First-principles data

unsupported (011) nanosheet comprising 8 cationic layers of orthorhombic Pca21-HfO2, clean slab at -1.5% equibiaxial strain, polar axis along [001], surfaces named for the initial (as-cut) polarization direction by HSE06 on r²SCAN+rVV10 geometries (remark: not checked against measurements; the film left that phase as it relaxed, and what it became depends on the search) -> excess energy per surface area (mean of both faces, relative to the equally strained crystal) 1.269 J/m², energy relative to the bulk monoclinic (P21/c) phase without strain 450.3 meV per cation, vacuum level at the polarization's positive face minus that at its negative face 0.00 eV